Simulation summary

| Compound | Case | Method | Remark | Result |
|---|---|---|---|---|
| mono-F-terminated Si(100)-(2×1) (one F bonded to each dimer atom) | etch step F(g) → F (on its neighbour Si), with the surface's Si-Si parted (the first reaction of F• near the Ge-Si back bond of (*Si)2GeF2; once the site has reacted with 1 F2; Ge in place of the reacting Si atom), surface unit cell of 1.18 nm² | r2SCAN+rVV10 | - | ZPE(product) − ZPE(separated reactants) 0.05 eV |
| gallium zinc oxide (amorphous, 1 Ga per 5 Zn) | O atom (of those within 4 Å) whose 1s level changes most at interstitial H (charge -1) | LAK ΔSCF on r2SCAN geometries | not checked against measurements; a learned potential made the glass; without the cell's charged background, about 0.2 eV higher per unit of positive charge; some sites include a lasting rearrangement of the glass; most sites probably have a lower form | O 1s BE shift vs. the defect-free film's O mean (average of 8 sites) -0.31 eV; XPS binding-energy shift of O 1s from the oxygen average in the defect-free film (lowest value among 8 sites) -0.97 eV; O 1s core-level binding energy shift relative to the O average in the defect-free film (maximum over 8 sites) 0.72 eV |
| N-doped 2H-WS$_{2}$ (P63/mmc, 6.25% of S sites substituted, 2.3×10²¹ cm⁻³) | neutral dopants periodically arranged in the layered bulk, cell fixed to the undoped r2SCAN+rVV10 one, spin-orbit interaction omitted | TASK on r2SCAN+rVV10 geometries | not checked against measurements; its carriers are neither clearly free nor bound | ΔE of the lowest split CBM level (doped minus undoped) 0.065 eV; unfolded spectral weight of the lowest component of the split conduction band minimum 38 %; doping-induced energy shift of the second level from the bottom of the split CB edge manifold 0.185 eV; CB-edge spectral weight in the 2nd-lowest split level 23 %; doping-induced shift of the third-lowest sublevel of the split conduction band edge 0.275 eV; spectral weight of the third-lowest level into which the conduction band edge splits 22 % |
| F-covered GaN(10$\bar{1}$0) at a coverage of 12.2 F atoms/nm², starting from the clean surface | reaction F(g) → F(surface), surface unit cell of 0.99 nm² | rev-vdW-DF2//r2SCAN+rVV10 | not checked against measurements; a rebuilt layer, which a real surface needn't reach | mean ΔE$_{rxn}$ from zero up to this coverage -4.28 eV |
| zinc-blende Si$_{0.5}$Ge$_{0.5}$ | substitutional selenium impurity at the silicon site, ordered-alloy cell, N↑ − N↓ equivalent to 0 μB with defect charge +2 and 1 μB with defect charge +1 | DFT-r2SCAN | such values missed their lab check | luminescence band width at 0 K for capture of an electron by the defect with charge +2 0.07 eV; luminescence band width at 0 K for capture of a hole by the defect with charge +1 0.07 eV |
| methyl-terminated amorphous SiO$_{2}$ with residual OH (2.8 Si-CH$_{3}$ and 1.4 OH per nm²), a model of SiOCH | reaction O-H* + hexyne → O-(hexyne·H)* (hexyne = 3-hexyne), A = 1.45 nm², P = 10 Pa | transition-state theory on optB88-vdW//r2SCAN+rVV10 | r2SCAN+rVV10 missed its lab check on sticking probabilities; one patch of a glass that a learned potential made; the slab may have a lower form | Arrhenius activation energy referenced to the adsorbed state at 250 °C 1.78 eV; common logarithm of the forward reaction rate coefficient (per second, from the adsorbed state) at 250 °C -5.6; log10(k_−1/s⁻¹) for the reverse step at 250 °C -11.0; log10 of the reaction probability at 250 °C -14.2 |
| amorphous 2:1:3 indium-gallium-zinc oxide | O atom (bonded to 2 In and 2 Zn; 2.74 Å from the defect) at interstitial H (charge -1; as H on metal; nearest metals Zn at 1.6 Å, Zn at 1.7 Å, In at 2.9 Å, In at 3.1 Å and Zn at 3.3 Å) | HSE06 on r2SCAN geometries | such values missed their lab check; a learned potential made the glass; usually not the lowest form at this charge | nuclear quadrupole coupling constant C_Q of ¹⁷O 2.38 MHz |
| monoclinic hafnium oxide | interstitial molybdenum atom, total magnetic moment 1 μB for q = -1 and 0 μB for q = -2 | DD-r2SCAN | such values missed their lab check | structural relaxation energy of the q = -1 state from the atomic positions of the q = -2 state 0.96 eV; Huang–Rhys factor in charge state -1, starting from the geometry of charge state -2 39; effective phonon frequency ħΩ for charge state -1 in the -1/-2 configuration coordinate diagram 19 meV; structural relaxation energy of the q = -2 state from the atomic positions of the q = -1 state 0.89 eV; Huang–Rhys factor in charge state -2, starting from the geometry of charge state -1 35; effective phonon frequency ħΩ for charge state -2 in the -1/-2 configuration coordinate diagram 19 meV |